Simulation summary

GLLB-SC gives triclinic I2 Se2 Zr1 (P-1, no. 2) a harmonic average of the effective mass of holes over crystal directions of 1.241 m0.

DFT-r2SCAN predicts that a two-dimensional (2D) nanosheet of Bi4 Ge1 Sn1 Te8 has a VBM depth below vacuum of 5.11 eV.

LAK gives the (11-20) rhombohedral H3 Li1 Mg1 surface (R-3, no. 148) (5.0 Å slab) a VBM depth below vacuum of 5.31 eV.

DFT-PBEsol gives Hᵢ⁰ in cubic Ag1 O8 Pd6 Y1 (Pm-3, no. 200) (32-atom simulation cell, with respect to the elemental phases) an E_f of 0.51 eV.

DFT-HSE06 predicts that monoclinic Be3 Hg1 Te6 Zn2 (Cm, no. 8) has a lattice parameter a of 7.248 Å, a lattice parameter b of 4.194 Å, a cell length c of 20.95 Å, a crystallographic density D_x of 5.861 g/cc, a mean nearest-neighbour distance of 2.526 Å and a Zn–neighbour distance averaged over the 4 closest atoms of 2.623 Å.

BEEF-vdW gives Ir(Co) in orthorhombic Co1 Nb1 Ta1 (Fmmm, no. 69) (1 of 12 replaced) a DOS near E_F (about ±0.4 eV) of 1.002 states/eV per atom.

DFT (LDA) predicts that PbSn3Se4 (Pm) has a harmonic average of the effective mass of holes over crystal directions of 0.116 m0.

DFT-HSE06 gives orthorhombic Ca2 In1 Ni4 Sb3 (C222, no. 21) a DOS near E_F (about ±0.4 eV) of 0.387 states/eV per atom.